DFT results

According to r²SCAN ΔSCF on r²SCAN+rVV10 geometries, a surface N atom (bonded to 5 Ti, and to Al of the adsorbate; level with the adsorbate-free surface's top heavy atom) beside the adsorbed product of the step AlEt3 → AlEt2* + Et* on pristine TiN (100) facet (adsorbate coverage of 0.86 per nm²) (remark: its lab check passed, but had no case like this; the product may have lower forms) has a N 1s core-level binding energy relative to E$_F$ (calibrated against one experimental peak) of 397.17 eV, a N 1s chemical shift referenced to the substrate's own N 1s line of -0.05 eV, a N 1s initial-state shift vs. the substrate line of -0.10 eV and a final-state contribution to the N 1s core-level shift relative to the substrate peak of 0.05 eV. At the r²SCAN ΔSCF on r²SCAN+rVV10 geometries level, a surface N atom (bonded to 4 Al; 0.1 Å below the adsorbate-free surface's top heavy atom) beside intact adsorbed Mo(CO)6 on bare AlN(10-10) (coverage 1.08 per nm²) (remark: its lab check passed, but had no case like this; a bond of the surface opens) shows a BE(N 1s) relative to E$_{vac}$ of the surface prior to adsorption (single-line experimental calibration) of 401.07 eV, a N 1s chemical shift referenced to the substrate's own N 1s line of -0.04 eV, a N 1s initial-state shift vs. the substrate line of -0.14 eV and a final-state contribution to the N 1s core-level shift relative to the substrate peak of 0.10 eV. At the HSE06 ΔSCF on r²SCAN+rVV10 geometries level, a surface N atom (bonded to 2 H and 2 Si; donating 2 H bonds to O; 1.3 Å below the adsorbate-free surface's top heavy atom) beside intact adsorbed WF6 on β-Si3N4(0001) with 6.0 OH and 6.0 NH per nm² (coverage 0.67 per nm²) (remark: its lab check passed, but had no case like this; the surface is metastable, as it has a lower form; a bond of the surface opens) shows a BE(N 1s) relative to E$_{vac}$ of the surface prior to adsorption (single-line experimental calibration) of 405.78 eV and a N 1s chemical shift referenced to the substrate's own N 1s line of 2.88 eV. According to PBEsol ΔSCF on r²SCAN+rVV10 geometries, a surface N atom (bonded to 2 H and 2 Hf, and to Hf of the adsorbate; level with the adsorbate-free surface's top heavy atom) beside intact adsorbed Hf(NMe2)4 on monoclinic HfO$_2$(001) after amination, with bridge-bonded NH$_2$ at 3.8 nm⁻² and bridge-bonded OH at 3.8 nm⁻² (adsorbate coverage of 0.95 per nm²) (remark: its lab check passed, but had no case like this; the surface is metastable, as it has a lower form; at best metastable, as a reacted form is lower) has a BE(N 1s) relative to E$_{vac}$ of the surface prior to adsorption (single-line experimental calibration) of 402.31 eV. According to HSE06 ΔSCF on r²SCAN+rVV10 geometries, an N atom (in a molecule with no bond to the surface; bonded to 2 C and Zr; one of 4 alike) of intact adsorbed Zr(NEtMe)4 on TMS-functionalized α-cristobalite SiO$_2$(101) with 2.4 O-TMS and 2.4 OH per nm² (adsorbate coverage of 0.61 per nm²) (remark: its lab check passed, but had no case like this; one of several forms of this termination) has a BE(N 1s) relative to E$_{vac}$ of the surface prior to adsorption (single-line experimental calibration) of 401.89 eV. According to RPBE ΔSCF on r²SCAN+rVV10 geometries, an N atom (in H3N2; bonded to 2 H and N, and to Pd of the surface) of the adsorbed product of the step N2H4 → NHNH2* + H* (N2H4 dissociates at a bond to H) on clean Pd(111) surface (adsorbate coverage of 0.95 per nm²) (remark: the product may have lower forms) has a N 1s core-level binding energy relative to E$_F$ (calibrated against one experimental peak) of 400.25 eV. According to HSE06 ΔSCF on r²SCAN+rVV10 geometries, a surface N atom (bonded to 3 Ga, and to Al of the adsorbate; 0.1 Å above the adsorbate-free surface's top heavy atom; one of 2 alike) beside reacted AlEt3 (split into C2H5Al (on Ga and N) and 2 × C2H5 (on Ga)) on pristine GaN (10$\bar{1}$0) facet (adsorbate coverage of 1.01 per nm²) (remark: its lab check passed, but had no case like this; other products may be lower) has a BE(N 1s) relative to E$_{vac}$ of the surface prior to adsorption (single-line experimental calibration) of 401.61 eV and a N 1s chemical shift referenced to the substrate's own N 1s line of -0.18 eV. At the PBEsol ΔSCF on r²SCAN+rVV10 geometries level, an N atom (bonded to H and 2 C, and to Ta of the surface) of intact adsorbed HNMe2 on distorted cubic TaN(100) without adsorbates (adsorbate coverage of 0.65 per nm²) (remark: its lab check passed, but had no case like this; the thin slab distorts; the surface is metastable, as it has a lower form; the slab is probably too thin, so it may be 0.4 eV off) shows a N 1s core-level binding energy relative to E$_F$ (calibrated against one experimental peak) of 401.12 eV and a N 1s chemical shift referenced to the substrate's own N 1s line of 2.48 eV. At the HSE06 ΔSCF on r²SCAN+rVV10 geometries level, an N atom (in C12H29N3Ta; bonded to 2 C and Ta; one of 2 alike) of reacted Ta(NtBu)(NEt2)3 (split into C12H29N3Ta (on O and Zr) and C4H10N (on Zr)) on clean ($\bar{1}$11)-oriented monoclinic ZrO$_2$ surface (adsorbate coverage of 0.56 per nm²) (remark: its lab check passed, but had no case like this; other products may be lower) shows a BE(N 1s) relative to E$_{vac}$ of the surface prior to adsorption (single-line experimental calibration) of 403.54 eV. According to r²SCAN ΔSCF on r²SCAN+rVV10 geometries, a surface N atom (bonded to 2 H and Si, and to C of the adsorbate; donating 2 H bonds to N; 0.7 Å below the adsorbate-free surface's top heavy atom) beside intact adsorbed butanal on amorphous Si2N2O with 1.7 NH2, 3.4 OH and 3.4 NH per nm² (coverage 0.85 per nm²) (remark: its lab check passed, but had no case like this; one small patch, and a learned potential made the glass; the surface is metastable, as it has a lower form) has a BE(N 1s) relative to E$_{vac}$ of the surface prior to adsorption (single-line experimental calibration) of 404.77 eV, a N 1s chemical shift referenced to the substrate's own N 1s line of 2.57 eV, a N 1s initial-state shift vs. the substrate line of 1.92 eV and a final-state contribution to the N 1s core-level shift relative to the substrate peak of 0.65 eV. At the RPBE ΔSCF on r²SCAN+rVV10 geometries level, an N atom (bonded to 2 C and Ti; N-C 1.45 to 1.46 Å, N-Ti 1.91 Å) of intact adsorbed Ti(NMe2)4 on clean Cu(111) surface (adsorbate coverage of 0.67 per nm²) (remark: its lab check passed, but had no case like this) shows a N 1s core-level binding energy relative to E$_F$ (calibrated against one experimental peak) of 398.18 eV. At the r²SCAN ΔSCF on r²SCAN+rVV10 geometries level, an N atom (in NH2; bonded to 2 H, and to In of the surface) of the adsorbed product of the step NH3 → NH2* + H* (NH3 dissociates at a bond to H) on pristine InP (110) facet (adsorbate coverage of 0.68 per nm²) (remark: its lab check passed, but had no case like this; the product may have lower forms) shows a BE(N 1s) relative to E$_{vac}$ of the surface prior to adsorption (single-line experimental calibration) of 401.53 eV. According to RPBE ΔSCF on r²SCAN+rVV10 geometries, an N atom (in C8H24N4Ta; bonded to 2 C and Ta; one of 2 alike) of reacted Ta(NMe2)5 (split into C8H24N4Ta (on Ni and Si) and C2H6N (on Ni and Si)) on bare, unpassivated NiSi(010) (space group No. 62, Pnma setting, b shortest) (adsorbate coverage of 0.44 per nm²) (remark: its lab check passed, but had no case like this; the thin slab distorts; the surface is metastable, as it has a lower form; other products may be lower; a charge-transfer final state, so the main line may lie higher) has a N 1s core-level binding energy relative to E$_F$ (calibrated against one experimental peak) of 398.53 eV. According to PBEsol ΔSCF on r²SCAN+rVV10 geometries, an N atom (bonded to 2 C and Si, and to Al of the surface; N-C 1.50 Å, N-Si 1.82 Å, N-surface Al 2.10 Å) of intact adsorbed SiMe2(NMe2)2 on amorphous Al$_2$O$_3$ with a surface fluorine density of 7.2 nm⁻² (adsorbate coverage of 0.90 per nm²) (remark: its lab check passed, but had no case like this; one small patch, and a learned potential made the glass; the surface is metastable, as it has a lower form) has a BE(N 1s) relative to E$_{vac}$ of the surface prior to adsorption (single-line experimental calibration) of 406.66 eV. According to HSE06 ΔSCF on r²SCAN+rVV10 geometries, an N atom (in C8H19N2OW; bonded to C and W) of the adsorbed product of the step O-W(NtBu)2(NMe2)* + H2O → O-W(NtBu)2(OH)* + HNMe2 (earlier: W(NtBu)2(NMe2)2 binds at O-H and loses NMe2 as HNMe2) on non-crystalline InGaZnO$_4$ carrying 6.9 OH per nm² of surface (adsorbate coverage of 0.86 per nm²) (remark: its lab check passed, but had no case like this; one small patch, and a learned potential made the glass; the surface is metastable, as it has a lower form; the product may have lower forms) has a BE(N 1s) relative to E$_{vac}$ of the surface prior to adsorption (single-line experimental calibration) of 402.56 eV. At the PBEsol ΔSCF on r²SCAN geometries level, an added N atom (bonded to 4 W at 1.90 to 2.17 Å; in the electrode's outer plane that the polarization points towards) at interstitial N (in the electrode's outer plane that the polarization points towards) in a stack of orthorhombic Hf$_{0.5}$Zr$_{0.5}$O$_2$ sandwiched between W(001) electrodes with 6.0 additional O atoms/nm² (remark: atoms' shifts narrowly missed their lab check; one small model of the interface; the stack has a lower, rebuilt form; atoms move off their sites; the oxide's binding energies are probably too high) shows a Fermi-level-referenced N 1s binding energy (calibrated with one measured line) of 397.80 eV. According to PBEsol ΔSCF on r²SCAN+rVV10 geometries, an N atom (bonded to 2 C and Mo, and to Ru of the surface; one of 2 alike) of intact adsorbed Mo(NtBu)2(NMe2)2 on (2×2)-O_hcp/Ru(0001) at θ_O = 0.25 (adsorbate coverage of 0.57 per nm²) (remark: its lab check passed, but had no case like this) has a N 1s core-level binding energy relative to E$_F$ (calibrated against one experimental peak) of 398.22 eV. At the PBEsol ΔSCF on r²SCAN+rVV10 geometries level, an N atom (bonded to 2 H and C, and to Mo of the surface; donating an H bond to O) of intact adsorbed (3-aminopropyl)triethoxysilane on clean Mo(110) surface (adsorbate coverage of 0.65 per nm²) (remark: its lab check passed, but had no case like this) shows a N 1s core-level binding energy relative to E$_F$ (calibrated against one experimental peak) of 400.11 eV. At the PBEsol ΔSCF on r²SCAN geometries level, an N atom (bonded to 1 N at 1.40 Å and 4 Ti at 1.99 to 2.13 Å; 2.5 Å from the defect's centre; 0.3 Å into the electrode from the electrode's outer plane) at interstitial O (2.3 Å into the electrode from the electrode's outer plane) in a stack of monoclinic HfO$_2$(010) slab contacted on both sides by TiN(001) (remark: atoms' shifts narrowly missed their lab check; one small model of the interface; the stack has a lower, rebuilt form; includes a wider rearrangement of the stack; atoms move off their sites) shows a Fermi-level-referenced N 1s binding energy (calibrated with one measured line) of 398.24 eV, a N 1s core-level shift (CLS) referenced to the mean binding energy within the electrode in the absence of the defect of 0.98 eV, a N 1s binding energy shift due to initial-state effects, relative to the line averaged over the electrode interior before the defect is introduced of 0.68 eV and a screening term of ΔBE(N 1s) vs. avg. BE inside the electrode without the defect of 0.30 eV. According to r²SCAN ΔSCF on r²SCAN+rVV10 geometries, an N atom (in C12H31MoN4; bonded to C and Mo; one of 2 alike) of reacted Mo(NtBu)2(NMe2)2 (turned into C12H31MoN4 (with H from the slab, on O)) on OH/H-terminated Si(100)-(2×1) (one of each per dimer, all OH on the same side of the dimer row) (adsorbate coverage of 0.42 per nm²) (remark: its lab check passed, but had no case like this; the surface is metastable, as it has a lower form; other products may be lower; less sure, as electrons probably drifted into a level that the hole pulls down) has a BE(N 1s) relative to E$_{vac}$ of the surface prior to adsorption (single-line experimental calibration) of 401.65 eV.